Crystal, Space group, Case, Theory, Remark, Total spin moment per cell [Bohr magnetons], Maximum local spin moment [Bohr magnetons]
Zn2CrAl3O8, R-3m, "neutral Cr-on-Zn antisite, 28-atom cell", r2SCAN, -, 10, 3.192
Mg2ZrO4, C2/m, "V(Mg)⁰, 42 atoms per supercell", optB88-vdW, -, 2, 0.468
CaSO4, P6422, "Na(Ca), substituted fraction x = 1/6", r2SCAN, -, 1, 0.071
SrScCuSeTe2, Cmcm, "Cu(Se)⁰, 36 atoms per supercell", HSE06, doubtful, 0.250, 0.020
Na2MnSiSe4, P-4, "neutral Mn-on-Na antisite (site 3 of 3), 32-atom cell", optB86b-vdW, "doubtful: the moment doesn't fit the electron count, so bands are partly filled on this k-mesh", 4.174, 4.177
NbCoSi, F-43m, "Ni(Co), substituted fraction x = 1/16", EV93, "doubtful: the moment doesn't fit the electron count, so bands are partly filled on this k-mesh", 0.552, 0.047
AsS2, P21, "Fe substituting for S (site 4 of 8), 1 in 16", SCAN+rVV10, -, 2, 2.332
Na2YInI6, R3, "Mn(Na) (site 2 of 2), substituted fraction x = 1/6", PBEsol, -, 4, 3.931
Zr3GeO8, I-42m, "Ir(Ge), substituted fraction x = 1/4", MS0, -, 1, 0.689
AgNCO, R-3, "Fe(Ag), substituted fraction x = 1/6", LDA, -, 3, 3.029
In2Ga5As5Sb2, Cm, "Fe substituting for Ga (site 5 of 5), 1 in 15", PBEsol, -, 3.066, 2.543
chalcopyrite AgAlSe2, -, "vanadium-on-Ag substitution, 25% V substitution", r2SCAN, -, 3.958, 3.011
cubic WO3, -, "Cu(W), substituted fraction x = 1/8", r2SCAN+rVV10, -, 5, 1.156
ordered Cd0.125Zn0.875O, P3m1, "V(Zn)⁰ (site 6 of 7), 64 atoms per supercell", PBEsol+D3, "doubtful: the moment doesn't fit the electron count, so bands are partly filled on this k-mesh", 1.683, 0.360
sillimanite (Al2SiO5), Pnma, "Pt(Al) (6-fold site), substituted fraction x = 1/8", r2SCAN, -, 1, 0.603
Cd5Zn2STe6, P1, "Bi substituting for Te (site 6 of 6), 1 in 12", r2SCAN+rVV10, doubtful, 0.333, 0.072